DFT results

Q: What does r²SCAN give for Cu₅Au₄ in I4/mmm, #139?
A: The ΔHf is -0.04 eV per atom.

Task: estimate the HSE result for RbSeF₆ in R3̄m, #166.
Answer: largest magnitude of the magnetisation integrated over one Se-centred atomic sphere 0.16 μ_B and largest magnitude of the magnetisation integrated over one F-centred atomic sphere 0.13 μ_B